Simulation summary

1. W3MoO12 (Cm, No. 8): DFT-PBEsol (remark: doubtful) electron effective mass 0.37 mₑ
2. Sr3LaAg4 (R-3m, No. 166): PET-OMAD-S (machine-learned potential) (remark: without LO-TO splitting) maximum zone-center phonon frequency (no LO-TO splitting) 124 cm-1
3. K2BaMnV2O8 (P-3m1, No. 164), biaxially strained by +1% in the (11-20) plane: DFT-PBEsol electron effective mass 1.60 mₑ
4. Li2Ba2SbBi (P-6m2, No. 187): mBJ direction-averaged hole mass mh (harmonic mean) 0.273 mₑ
5. Ti3NbCo2 (P4/mmm, No. 123): DFT-r2SCAN V/N 14 Å³ per atom
6. NbW4V5 (P4/mmm, No. 123): DFT-PBEsol theoretical band-gap energy 0.0 eV
7. Co5Al4Sn (P4/mmm, No. 123): PET-OMat-S (machine-learned potential) V/N 12 Å³ per atom
8. Ir4In3Pb3 (P2/m, No. 10): PET-MAD-S 1.6 (machine-learned potential) bulk modulus K 107 GPa
9. PbGeAs2O8 (C2/m, No. 12): DFT-r2SCAN electron effective mass 0.51 mₑ
10. HfZr2S6 (P-31m, No. 162): r²SCAN+D3(BJ) V/N 23 Å³ per atom
11. PbTiGeO5 (C2/c, No. 15), at 16 GPa: DFT-HSE06 theoretical band-gap energy 2.7 eV
12. TlGeTe3 (P2_1/m, No. 11), at 2 GPa: PET-OMat-S (machine-learned potential) (remark: doubtful: the cells may differ in a second way, such as a distortion that only some of them made, so their differences needn't come from the stated change) V/N 30 Å³ per atom
13. MnFe2Ge3 (Cmmm, No. 65): DFT-HSE06 theoretical band-gap energy 0.0 eV
14. Hf2Zr4RuSn2 (Amm2, No. 38): DFT-r2SCAN θD from elastic constants 288.8 K
15. Cd3Zn2Te5 (I-4m2): Stillinger-Weber (force field) bulk modulus K 47 GPa
16. WMo2Se4Te2 (P3m1, No. 156), ε_[11-20] = +1.2%, uniaxial: r²SCAN+D3(BJ) direction-averaged hole mass mh (harmonic mean) 0.848 mₑ, strain energy 1.478 meV/atom, uniaxial stress (tension positive) 1.802 GPa